Calculated properties

We ran PBE0-D3(BJ) on the gas-phase reaction Te(NEtMe)2 → Te(NEtMe) + NEtMe and found that its initial-state Te-N bond length for the ligand that is lost is 2.003 Å, its total Wiberg-Mayer bond order to the dissociating ligand is 0.88, its reciprocal of the compliance constant of the bond that breaks is 264 N/m, its Σq_Bader over the atoms of the leaving ligand, reactant state is -0.46 e and its vertical electronic dissociation energy (unrelaxed fragments) is 189 kJ/mol.